1. alpha-quartz SiO2 (P3221), substitutional cadmium on the silicon site (CdSi), q = -1, S = 1/2, approximately C1 symmetry: DD-PBE0 on HSE06 geometries total net spin on cadmium atoms 0.00 electrons, total net spin on oxygen atoms 1.00 electrons, total net spin on silicon atoms 0.00 electrons